We ran PBEsol ΔSCF on r²SCAN+rVV10 geometries on a surface O atom (bonded to Si, and to In of the adsorbate; accepting an H bond from O; 0.4 Å below the adsorbate-free surface's top heavy atom) beside the adsorbed product of the step O-H* + InMe3 → O-InMe2* + CH4 on α-cristobalite SiO₂(101) with 4.9 Q³ silanols/nm² (coverage 0.61 per nm²) (remark: its lab check passed, but had no case like this; the product may have lower forms) and found that its O 1s XPS peak position on a binding-energy scale zeroed at the adsorbate-free surface's vacuum level and calibrated with one measured line is 536.15 eV and its O 1s binding energy shift relative to the substrate peak is -1.80 eV.